crystal & system & functional & remark & result \\
\hline
amorphous Ta$_2$O$_5$ film surface with an areal OH density of 4.7/nm² & MoO2Cl2 adsorbed on a full inhibitor layer of butanethiol (bound by BuSH + OH* → C4H9S* + H2O; 3.1 per nm²), less one molecule per cell,, slab cell with a surface area of 1.27 nm² & rev-vdW-DF2//r²SCAN+rVV10 & not checked against measurements; one patch of a glass that a learned potential made; the slab has a lower form & E$_{ads}$ of the molecule (negative = bound) -0.72 eV \\
Ti on Se's site in free-standing monolayer 2H-WSe2 & - & r²SCAN+rVV10 & not checked against measurements & formation energy when neutral (from hcp Ti and solid Se) 2.85 eV \\